Simulation summary

MnTi₂O₆ (C2/m) was studied in r2SCAN+U, where its net magnetization equals 0.00 μB/atom. ZnSi₅P (P3̄m1) was studied in r2SCAN+rVV10, where its net magnetization equals 0.00 μB/atom.